Computed values

Task: estimate the HSE result for a randomly mixed alloy of La0.625Y0.375VO4 (space group No. 141).
Answer: calculated band-gap energy 4.5 eV